Simulation summary

We ran HSE06 ΔSCF on r2SCAN+rVV10 geometries on a surface Hf atom (bonded to 6 O, and to O of the adsorbate; 1.1 Å below the adsorbate-free surface's top heavy atom) beside intact adsorbed N2O on HfO2(001) (monoclinic, clean surface) (surface coverage 0.95 nm⁻²) (remark: its lab check passed, but had no case like this; the surface is metastable, as it has a lower form; its calibration, in a metal, may not carry over; less sure for a transition metal in a compound) and found that its BE(Hf 4f7/2) relative to E_vac of the surface prior to adsorption (single-line experimental calibration) is 22.30 eV.